* 3C-SiC (F-43m), Hf on C's site, neutral, Hf relaxed off the site, like an interstitial beside a vacancy: r2SCAN distance from Hf to C (the 3 nearest C among the neighbors of Hf and of its starting site) 2.35 Å, stretching force constant between Hf and C (the 3 nearest C among the neighbors of Hf and of its starting site) 5.4 eV/Å², distance from Hf to Si (the 3 nearest Si among the neighbors of Hf and of its starting site) 2.35 Å, stretching force constant between Hf and Si (the 3 nearest Si among the neighbors of Hf and of its starting site) 16.5 eV/Å², distance from Hf to Si (the 4th nearest Si among the neighbors of Hf and of its starting site) 2.73 Å, stretching force constant between Hf and Si (the 4th nearest Si among the neighbors of Hf and of its starting site) 4.4 eV/Å²